Computed values

| Compound | Space group | Case | Functional | Remark | Maximum zone-center phonon frequency (no LO-TO splitting) [1/cm] |
|---|---|---|---|---|---|
| RuPb2 | I4/mcm | at 4.5 GPa | PET-MAD-S 1.6 (machine-learned potential) | without LO-TO splitting | 185 |
| ScMnCuPt | F-43m | - | PBEsol | without LO-TO splitting | 248 |
| SeICl | P1 | - | optPBE-vdW | without LO-TO splitting | 326 |
| CaLa2Ru | P4/mmm | - | PBEsol | without LO-TO splitting | 135 |